DFT results

## nickel monoboride (NiB) (space group #15), Ga substituting for B, 1 in every 16 substituted
MACE-MPA-0 (machine-learned potential) results
substitution energy: 1.74 eV

## damiaoite (In2Pt), Pb substituting for In, 1 in every 16 substituted
PET-OMAD-S (machine-learned potential) results
substitution energy: 0.57 eV

## AcLi2NaP2 (space group #164), neutral Li antisite on the Na site, calculated in a cell of 54 atoms
r²SCAN results
mean outward shift of the defect site's first shell of neighbours: -0.043 Å
largest shift of a host atom: 0.055 Å

## Y3O4Cl (space group #63), S substituting for O (site 1 of 3), 1 in every 16 substituted
GGA-PBEsol results
substitution energy: 2.96 eV

## SrYBS4 (space group P21/m), neutral S-on-B antisite, 28-atom cell
GGA-PBEsol results
net spin moment of the cell: 1 μB
largest spin moment on one atom: 0.181 μB

## Ca2SnO4 (space group Pbam), (100) surface, 14.3 Å film
r²SCAN results
surface energy: 1.76 J/m²

## In2S3 (space group Cm), sheet, 1 layer
HSE06+D3 results
cleavage energy: 0.22 J/m²

## Al4GaPt (space group #141), (110) facet, d_slab = 4.2 Å
r²SCAN results
density of states within about 0.2 eV of the Fermi level: 0.365 states/eV per atom

## Zn2Mg (space group #15), (001) facet, d_slab = 4.8 Å
GGA-PBEsol results
surface energy: 0.64 J/m²

## Pd9Cu2Zn (space group P4/mmm)
r²SCAN+rVV10 results
density of states within about 0.4 eV of the Fermi level: 0.846 states/eV per atom

## TaVSi (space group P4/nmm), (100) surface, 5.3 Å film
GGA-PBEsol results
density of states within about 0.2 eV of the Fermi level: 0.835 states/eV per atom

## Ag2BrCl3 (space group #6)
r²SCAN+D4 results
density of states within about 0.2 eV of the Fermi level: 0.785 states/eV per atom

## lutetium fluoride (LuF3) (space group #221), O substituting for F, 1 in every 24 substituted
r²SCAN+rVV10 results
net spin moment of the cell: 1 μB
largest spin moment on one atom: 0.835 μB

## Sn2TaS6 (space group #12)
rVV10 results
theoretical band gap: 0.00 eV

## BeCd4Te5 (space group I-4), Tl substituting for Cd, 1 in 12
r²SCAN results
lattice constant a: 10.10 Å
lattice constant c: 6.427 Å
mean distance from the doped site to its 4 nearest neighbours: 3.042 Å
change in volume per atom: 1.658 %

## NiCo2Rb2S4 (space group #69), (110) facet, d_slab = 7.3 Å
r²SCAN+rVV10 results
largest spin moment on one atom: 1.743 μB

## Ag5Ni3 (space group #65)
GGA-PBEsol results
bulk modulus: 146 GPa

## rhombohedral Ni3Se2 (space group R32)
DFT-LDA results
density of states within about 0.2 eV of the Fermi level: 0.428 states/eV per atom

## WTaN (space group #129)
SevenNet-0 (machine-learned potential) results
volume: 12.6 Å³ per atom

## TiRh4Al3 (space group P4/mmm), neutral Al vacancy (site 2 of 3), 32-atom cell
GGA-PBEsol results
density of states within about 0.4 eV of the Fermi level: 0.383 states/eV per atom

## InHgCl (space group #139)
rVV10 results
density of states within about 0.4 eV of the Fermi level: 0.077 states/eV per atom
shear modulus (Hill average): 5.99 GPa
Young's modulus (Hill average): 16.40 GPa
elastic constant C11: 25.18 GPa
elastic constant C12: 21.24 GPa
elastic constant C13: 15.97 GPa

## Sn3CdPb3Te7 (space group #1), neutral Pb antisite on the Te site (site 4 of 7), calculated in a cell of 28 atoms
r²SCAN results
remark: doubtful: the cells may differ in a second way, such as a distortion that only some of them made, so their differences needn't come from the stated change
mean outward shift of the defect site's first shell of neighbours: -0.057 Å
largest shift of a host atom: 0.196 Å

## SnPdBa (space group #198), (001) facet, d_slab = 10.6 Å
GGA-PBEsol results
mean distance to the nearest neighbour: 2.747 Å
distance between the film's outermost nuclei: 8.959 Å
shortest distance between two atoms: 2.581 Å

## magnesium boron nitride (Mg3BN3) (space group #123)
MN12-SX results
onset of strong absorption (10 per μm): 4.492 eV
reflectance at 589 nm: 13.62 %
refractive index at 589 nm: 2.167
extinction coefficient at 589 nm: 0.064
refractive index at 193 nm: 2.304
extinction coefficient at 193 nm: 0.497